Simulation summary

Compound & Case & Method & Remark & Result \\
\hline
otherwise H-terminated Si(111) & band of the bend of SiH bonded to three Si (2 modes per cell) at the reacting site after the step SiH4(g) → SiH3* + H* (at two neighbouring top atoms (bare Si and bare Si)), 1.2 nm² supercell & r²SCAN+rVV10 & not checked against measurements; this method's intensities are noisy on Si and Ge, and weak ones by twofold or more; the product may have lower forms & per-cell infrared absorption intensity for light polarized normal to the surface 0.0 km/mol \\
SiO$_2$(101) (α-cristobalite, 4.9 single silanols/nm²) & band of the Si-O stretch of OH bonded to Hf and Si (mixed with the motion of the slab's own bonds; one mode per cell) at the reacting site after the step O-HfCl3* + N2H4 → O-HfCl2(NHNH2)* + HCl (earlier: HfCl4 binds at O-H and loses Cl as HCl), 1.6 nm² supercell & DFT (PBEsol) & not checked against measurements; the product may have lower forms; rough, from few k-points & IR intensity per cell summed over both in-plane directions 170 km/mol \\